First-principles data

## Ti2Cu4Zn (space group #71)
r2SCAN meta-GGA results
ħω_p (intraband, unscreened): 4.56 eV
minimum unscreened ħω_p over polarizations: 2.60 eV
energy of the lowest-lying plasmon: 14.17 eV
plasmonic FOM (−Re ε/Im ε) at 633 nm: 0.36
percentage of solar radiation absorbed by an opaque slab: 36 %
visible light transmittance of a 10 nm film: 23 %

## LaNi2Ga3 (space group Cmcm)
r2SCAN meta-GGA results
avg. Im ε_inter for λ from 800 to 2500 nm: 33

## NiPtZnAl (space group P4mm)
r2SCAN meta-GGA results
Drude plasma energy ħΩ_p: 6.00 eV
rms electron group velocity at EF: 6.72 ×10⁵ m/s
resistivity–mean free path product (ρλ): 10.5 ×10⁻¹⁶ Ω m²
plasma frequency along the direction where it is lowest: 5.30 eV
ωp,max: 7.19 eV
ρλ product along the best axis: 8.47 ×10⁻¹⁶ Ω m²

## Li3BO3 (space group #14)
HSE06 hybrid DFT results
calculated electronic band gap: 7.27 eV

## CsAl(NH2)4 (space group #85)
r2SCAN+rVV10 results
Cs 5p electron count per atom (filled states): 5.9
centre of gravity of the occupied Cs 5p states with respect to the top of the valence band: -7.59 eV
Al 3p electron count per atom (filled states): 1.0
centre of gravity of the occupied Al 3p states with respect to the top of the valence band: -3.47 eV
N 2p electron count per atom (filled states): 4.5
centre of gravity of the occupied N 2p states with respect to the top of the valence band: -3.25 eV

## Sr2Mg6Zn3 (space group #189)
r2SCAN meta-GGA results
shortest Mg–Zn bond length: 2.73 Å
shortest Sr–Zn bond length: 3.48 Å

## Mn3Ti(PO4)4 (space group Pm)
r2SCAN+U results
μ_0M_s: 0.20 T

## CaC18 (space group #189)
r2SCAN+rVV10 results
volume: 9.3 Å3/atom

## ZrTa2C3 (space group #71)
r2SCAN meta-GGA results
ħω_p (intraband, unscreened): 6.79 eV
minimum unscreened ħω_p over polarizations: 6.40 eV
energy of the lowest-lying plasmon: 22.52 eV
plasmonic FOM (−Re ε/Im ε) at 633 nm: 0.59
percentage of solar radiation absorbed by an opaque slab: 40 %
visible light transmittance of a 10 nm film: 58 %

## K3Pt2O4 (space group Cmcm)
r2SCAN meta-GGA results
normalized volume derivative of the magnetic moment, (V/M)(dM/dV): 0.06
hydrostatic bulk modulus: 43.6 GPa

## KLi2CeI6 (space group #146)
r2SCAN+U results
average Bader charge of K: 0.84 e
average Bader charge of Li: 0.92 e
average Bader charge of Ce: 1.88 e
average Bader charge of I: -0.76 e

## LaW2Ge2C (space group #123)
r2SCAN meta-GGA results
ε2^inter(0.5 eV): 29
ε2^inter(0.75 eV): 25
ε2^inter(1 eV): 26
ε2^inter(1.25 eV): 20
ε2^inter(1.5 eV): 19
ε2^inter(2 eV): 23

## Li2CdSiO4 (space group #62)
r2SCAN meta-GGA results
electron effective mass: 0.45 m₀

## NiIr3 (space group #139)
r2SCAN meta-GGA results
reflectivity at 450 nm: 72 %
reflectivity at 550 nm: 73 %
reflectivity at 633 nm: 74 %
reflectivity at 650 nm: 75 %

## NiB (space group P212121)
r2SCAN meta-GGA results
Ni 3d electron count per atom (filled states): 8.7
centroid of the occupied Ni 3d PDOS (EF = 0): -2.84 eV
B 2p electron count per atom (filled states): 2.7
centroid of the occupied B 2p PDOS (EF = 0): -6.06 eV

## SrNi4Ga8 (space group #139)
r2SCAN meta-GGA results
calculated electronic band gap: 0.00 eV

## Fe3Co5 (space group C2)
r2SCAN meta-GGA results
maximum ρλ over the transport axes: 8.75 ×10⁻¹⁶ Ω m²
spin polarization of the current: 66 %

## C4H12AgCsN2O8S4 (space group C2/c)
r2SCAN+rVV10 results
principal EFG component Vzz at the Cs site: 7.33 ×10²¹ V/m²
asymmetry parameter η of the Cs EFG tensor: 0.37
magnitude of CQ(Cs): 0.608 MHz
Cs NQR frequency ν_NQR (highest line): 0.129 MHz
principal EFG component Vzz at the Ag site: -22.0 ×10²¹ V/m²
asymmetry parameter η of the Ag EFG tensor: 0.23

## NiCoCl4 (space group #10)
r2SCAN+U+rVV10 results
electron effective mass m* (in-plane): 7.4 m₀
electron density-of-states effective mass: 18 m₀
300 K effective density of conduction-band states NC: 1.8e+21 cm^-3
energy distance to the next-lowest conduction band with the same spin orientation: 0.04 eV
hole effective mass mp*: 2.9 m₀
effective hole mass in the layer plane: 1.9 m₀

## NaSr3CoO6 (space group #167)
r2SCAN+U results
magnitude of CQ(Sr): 66.6 MHz
Sr NQR frequency ν_NQR (highest line): 11.0 MHz
principal EFG component Vzz at the Co site: -17.2 ×10²¹ V/m²
asymmetry parameter η of the Co EFG tensor: 0.00
magnitude of CQ(Co): 174 MHz
Co NQR frequency ν_NQR (highest line): 37.4 MHz

## CaMnSnO4 (space group Imma)
r2SCAN+U results
mean combined spin moment of each Mn atom and the polarization it induces: 5 μ_B

## C12H12Br2Cl2CuN2 (space group #2)
r2SCAN+rVV10 shifted to the HSE06 gap results
long-wavelength refractive index: 1.82
high-frequency dielectric constant ε∞: 3.30
refractive index at 589 nm: 1.87
Δn (long-wavelength limit): 0.186
optical anisotropy Δn (589 nm): 0.178
Abbe number Vd: 20

## TiTaCAs (space group #187)
r2SCAN meta-GGA results
Ti 3d partial density of states at the Fermi level per eV per Ti atom: 0.37
Ta 5d partial density of states at the Fermi level per eV per Ta atom: 0.36
C 2p partial density of states at the Fermi level per eV per C atom: 0.032
As 4s partial density of states at the Fermi level per eV per As atom: 0.009
As 4p partial density of states at the Fermi level per eV per As atom: 0.049

## Sc2Ni12Ge7 (space group #174)
r2SCAN meta-GGA results
Ge 4p electron count per atom (filled states): 3.2
centroid of the occupied Ge 4p PDOS (EF = 0): -4.16 eV